DFT results

Ga4Sr3 (Immm) by optB88-vdW → DOS near E_F (about ±0.2 eV) 0.679 states/eV per atom
Cu2HfY (P4/mmm), lattice fixed to that of YHfZn2 by DFT (r2SCAN) → DOS near E_F (about ±0.2 eV) 0.913 states/eV per atom, average Fermi velocity 3.014 10⁵ m/s, Drude plasma energy ħω_p averaged over directions 4.034 eV, intraband plasma energy for polarisation parallel to the basal plane 4.534 eV, c-axis unscreened plasma energy 2.779 eV, mean ρ_0 × λ over crystal directions 13.16 10⁻¹⁶ Ω m²
AlTa (P6_3/mmc) by DFT (PBEsol) → DOS near E_F (about ±0.2 eV) 0.480 states/eV per atom, average Fermi velocity 5.932 10⁵ m/s, Drude plasma energy ħω_p averaged over directions 5.435 eV, intraband plasma energy for polarisation parallel to the basal plane 6.172 eV, c-axis unscreened plasma energy 3.526 eV, mean ρ_0 × λ over crystal directions 10.91 10⁻¹⁶ Ω m²
Mo2Nb3 (I4/mmm) by r2SCAN+D3(BJ) → DOS near E_F (about ±0.2 eV) 0.736 states/eV per atom